Calculated properties

enargite-type Cu3SbS4, platinum on the copper site (Pt_Cu) (site 1 of 2), 1 in 12 / HSE / density of electronic states g(E) within roughly 0.4 eV on either side of the Fermi level 0.136 states/eV per atom
Hf4C2AsTe in P-6m2, (11-20) face, 5.1 Å film / HSE12s (remark: doubtful: it includes the strain energy of another functional's geometry) / E_surf 2.1 J/m^2
TiRh2Si in I4/mmm / GGA-PBEsol / lowest zone-center optical phonon frequency (negative if imaginary) 97.62 cm⁻¹
BaMg2Sb2 in C2/c, arsenic on the antimony site (As_Sb), 1 in 16 / HISS / calculated largest Eg near the Fermi energy 1.883 eV / calculated energy separation between the highest filled and lowest empty states 1.883 eV
Sn2Ge3S2Se3 in Cm / PBEsol+SOC (remark: doubtful: it includes the strain energy of another functional's geometry) / formation enthalpy -0.3 eV per atom
Pd2CuSn4 in R-3m, (10-11) surface, 7.4 Å film / HSE / density of electronic states g(E) within roughly 0.2 eV on either side of the Fermi level 0.330 states/eV per atom
Mg5S4Se in I4/mmm / HISS / calculated band gap Eg 4.1 eV
La2Pd4InAl3 in C222 / r²SCAN+SOC / density of electronic states g(E) within roughly 0.4 eV on either side of the Fermi level 0.632 states/eV per atom
silver orthotellurate in R-3 / r²SCAN (remark: doubtful: it includes the strain energy of another functional's geometry) / formation enthalpy -0.5 eV per atom
dihafnium silicide in I4/mcm, palladium on the silicon site (Pd_Si), 1 in 8 / optB86b-vdW (remark: doubtful: it includes the strain energy of another functional's geometry) / substitution energy 1.4 eV
Ca3Mg4La in P4/mmm, neutral lanthanum-on-magnesium antisite defect (La_Mg) (next to 4 Ca and 4 La), 32-atom cell, from the pure elements / r²SCAN-L (remark: doubtful: it includes the strain energy of another functional's geometry) / formation energy E_f 0.4 eV
VSnS4 in Pmn21, isolated sheet, 1 layer / HISS (remark: doubtful: this k-mesh is coarse for a metal) / CBM depth below vacuum 6.3 eV